{"compound": "a parallel bilayer of MoSe2 midway between AbA BcB and AbA CaC stacking", "system": "at +4% biaxial strain, sites lettered from the bottom, anions in capitals", "method": "rev-vdW-DF2", "remark": "not checked against measurements; sensitive to the choice of valence shells", "energy relative to AbA BcB stacking [meV per unit cell]": 20.77, "interlayer spacing between the facing atomic planes [Å]": 3.201}
{"compound": "bilayer of WSSe (Se-W-S from the bottom) on MoSSe (Se-Mo-S from the bottom) midway between AbA BcB and AbA CaC stacking", "system": "stacking written from the bottom layer up, anion sites capitalized, lattice mismatch fully accommodated by strain", "method": "rev-vdW-DF2", "remark": "not checked against measurements; sensitive to the choice of valence shells", "energy relative to AbA BcB stacking [meV per unit cell]": 11.96, "interlayer spacing between the facing atomic planes [Å]": 3.210}
{"compound": "stack of two identically oriented 1H-WSe2 monolayers with no lateral offset", "system": "with -4% biaxial strain applied, stacking notation starts at the bottom, capitals mark anions", "method": "DFT (LDA)", "remark": "not checked against measurements", "energy relative to AbA BcB stacking [meV per unit cell]": 57.27, "interlayer spacing between the facing atomic planes [Å]": 3.823}
{"compound": "a bilayer of MoSSe (S-Mo-Se from the bottom) on MoSSe (Se-Mo-S from the bottom) with its upper layer shifted 5/12 of the cell's long diagonal from AbA AbA stacking", "system": "sites lettered from the bottom, anions in capitals, AbA BcB is at 1/3", "method": "r²SCAN+rVV10", "remark": "not checked against measurements", "energy relative to AbA BcB stacking [meV per unit cell]": 9.01, "interlayer spacing between the facing atomic planes [Å]": 3.131, "electrostatic potential step (vacuum above minus below) [mV]": -41.9}
{"compound": "monolayer H-WSTe (S-W-Te from bottom to top) on monolayer WSe2 with AbA CaC stacking", "system": "stacking written from the bottom layer up, anion sites capitalized, lattice mismatch fully accommodated by strain", "method": "HSE06-D3(BJ) on r²SCAN+rVV10 geometries", "remark": "not checked against measurements; sensitive to the layer spacing, which this method didn't relax", "energy relative to AbA BcB stacking [meV per unit cell]": 11.86}
{"compound": "a bilayer of MoSSe (S-Mo-Se from the bottom) on WSe2 midway between AbA BcB and AbA CaC stacking", "system": "sites lettered from the bottom, anions in capitals, strained to a common lattice", "method": "rev-vdW-DF2", "remark": "not checked against measurements; sensitive to the choice of valence shells", "energy relative to AbA BcB stacking [meV per unit cell]": 21.87, "interlayer spacing between the facing atomic planes [Å]": 3.189}